First-principles data

compound  system  theory  remark  result
elementary step Cu(P(CH$_{3}$)$_{3}$)(ads) → Cu(ads) + P(CH$_{3}$)$_{3}$(ads) on the Cu(111) surface  -  rev-vdW-DF2  this method missed its lab check  activation barrier from the adsorbed reactant 0.70 eV
the reaction H2O* → OH* + H* on Si-terminated IrSi(011) (axes b < a < c)  -  optB88-vdW//rev-vdW-DF2  the same calculation in rev-vdW-DF2 missed its lab check  activation barrier from the adsorbed reactant 0.25 eV; energy of the transition state relative to the gas-phase reactant -0.43 eV
reaction Mo(N(CH3)2)3(NH)* → Mo(N(CH3)2)3N* + H* on Mo/N-terminated β-Mo2N(001)  -  optB88-vdW//rev-vdW-DF2  the same calculation in rev-vdW-DF2 missed its lab check  activation barrier from the adsorbed reactant 0.99 eV
scission of surface-bound CNH into surface-bound NH and a carbon adatom on Ni(111)  -  optB88-vdW//rev-vdW-DF2  the same calculation in rev-vdW-DF2 missed its lab check  activation barrier from the adsorbed reactant 1.62 eV
reaction Rh(cod)(Cp)* → Rh(cyclo[CH2CH2CHCHCH2CHCHCH])(Cp)* + H* on Rh(211)  cod: 1,5-cyclooctadiene  rev-vdW-DF2  this method missed its lab check  activation barrier from the adsorbed reactant 0.43 eV; energy of the transition state relative to the gas-phase reactant -2.74 eV
decomposition of adsorbed CHNH$_{2}$ to adsorbed CHNH and adsorbed H on the silicon-terminated (10-11) face of hexagonal MoSi$_{2}$  -  rev-vdW-DF2  this method missed its lab check  activation barrier from the adsorbed reactant 0.96 eV
N-transfer step from adsorbed CH$_{2}$N to the Mo(110) surface, CH$_{2}$N* → CH$_{2}$* + N*  -  RPBE//rev-vdW-DF2  -  activation barrier from the adsorbed reactant 1.05 eV
H-transfer step from adsorbed NHNH to the Ru(10-15) surface, NHNH* → NHN* + H*  -  optB88-vdW//rev-vdW-DF2  the same calculation in rev-vdW-DF2 missed its lab check  activation barrier from the adsorbed reactant 1.05 eV; energy of the transition state relative to the gas-phase reactant -2.02 eV